Computed values

Formula & Space group & System & Theory & Remark & Formation energy [eV] \\
\hline
Nb2Mo2Ge3Si5 & Amm2 & neutral Ge vacancy (site 3 of 3), 36-atom cell, from the pure elements & optB88-vdW & doubtful: it includes the strain energy of another functional's geometry & 2.07 \\